First-principles data

Ga2TeS (P63mc) by PET-OMat-S+D3(BJ) (machine-learned potential) → ΔH_f -0.45 eV atom⁻¹